DFT results

Crystal & Symmetry & System & Method & Remark & Result \\
\hline
Sc$_{3}$Al$_{3}$N$_{2}$O$_{6}$ & C2/m, No. 12 & - & r2SCAN meta-GGA & - & lattice constant a 10.25 Å; lattice constant b 5.928 Å; lattice constant c 6.009 Å; density 3.747 g/cm³; mean distance to the nearest neighbour 1.959 Å; β of the conventional cell 124.4 ° \\
ordered CdS$_{0.25}$Se$_{0.25}$Te$_{0.5}$ & Amm2 & - & GGA-PBEsol & - & transverse speed of sound in a polycrystal 1.619 km/s; elastic Debye temperature 174.5 K \\
Au2ZnCl4 & I-42m & - & HSE06 hybrid DFT & - & formation energy -0.52 eV/atom \\
ZnLi$_{2}$SiS$_{4}$ & Pmn2$_{1}$, No. 31 & - & GGA-PBEsol & - & volume 19.0 Å³/atom \\
In$_{2}$AlP$_{2}$As & Cm, No. 8 & - & r2SCAN+D4 & - & mean electronic relative permittivity 9.295; long-wavelength refractive index (mean over directions) 3.049 \\
Al$_{2}$BP$_{3}$ & I-4m2, No. 119 & +6.75% shear, axes [001] and [110] & r2SCAN meta-GGA & - & mean distance to the nearest neighbour 2.183 Å; shortest distance from Al to its first shell of neighbours 2.297 Å; longest distance from Al to its first shell of neighbours 2.353 Å \\
TaZnAl & P4/nmm, No. 129 & - & GGA-PBEsol & without LO-TO splitting & highest zone-center phonon frequency 302 cm-1 \\
NiCu$_{2}$Pt & P4/mmm, No. 123 & - & r2SCAN meta-GGA & - & volume 12.2 Å³/atom \\
AuIn$_{2}$Pd$_{2}$Sb & R-3m, No. 166 & - & PET-OMAD-S (machine-learned potential) & - & bulk modulus 103 GPa \\
CsScS$_{2}$ & R-3m, No. 166 & - & GGA-PBEsol & - & volume 24.8 Å³/atom \\
Cd$_{5}$S$_{3}$Se$_{2}$ & I-4m2, No. 119 & -2% [001] uniaxial strain & r2SCAN meta-GGA & - & theoretical smallest direct gap 1.288 eV \\
Pd$_{2}$Ni$_{2}$GeSi & P4mm, No. 99 & - & r2SCAN meta-GGA & - & lattice constant a 3.570 Å; lattice constant c 6.135 Å; density 9.150 g/cm³; mean distance to the nearest neighbour 2.341 Å; mean distance from Pd to its 13 nearest neighbours 2.807 Å \\
Ag$_{2}$HgSiTe$_{4}$ & I-42m, No. 121 & - & r2SCAN meta-GGA & - & bulk modulus 44 GPa \\
Ca$_{2}$La$_{4}$CoNi$_{3}$ & Cm, No. 8 & -1% (001) biaxial strain & PET-OMat-S (machine-learned potential) & - & volume 26.3 Å³/atom \\
Ta$_{4}$NbWC$_{3}$ & P3m1, No. 156 & - & GGA-PBEsol & - & formation energy -0.56 eV/atom \\
ZrSnO4 & Cmmm & at 2 GPa & HSE06 hybrid DFT & - & volume 12.3 Å³/atom \\